Formula; Space group; Theory; Remark; Formation energy [eV/atom]
Ca4PdS6; R-3c; PBEsol; -; -1.58
Ca3In3Si2TaO14; P321; rSCAN; doubtful: it includes the strain energy of another functional's geometry; -2.79
HfNbS4; C2/m; rev-vdW-DF2; -; -1.42
Rh4GaGe3; R3; PBEsol; -; -0.59
In2PdAu3Sn3; P3m1; LDA; doubtful: it includes the strain energy of another functional's geometry; -0.20
Rb2K2ZnP2; R-3m; PBEsol+D3; -; -0.40
Ge2Bi2S5; Cm; r2SCAN; -; -0.28
CdPd2Zn; Fm-3m; HSE06; -; -0.60
RuGe3O8; Immm; LDA; doubtful: it includes the strain energy of another functional's geometry; -1.83
BiTaSe4; C2/m; MACE-MPA-0 (machine-learned potential); doubtful: it includes the strain energy of another functional's geometry; -0.51
In3Ga3PAs5; R3; MACE-MPA-0 (machine-learned potential); -; -0.27
CsBaI3; Cmcm; r2SCAN; -; -2.10
CaRhBr6; R-3; PBEsol; -; -1.05
C16H11IO; P1; mBEEF; doubtful: it includes the strain energy of another functional's geometry; -0.09
Sc4IrCu3; P4/mmm; vdW-DF-cx; -; -0.48
ZrTa2SnSe8; P2/m; rev-vdW-DF2; -; -0.81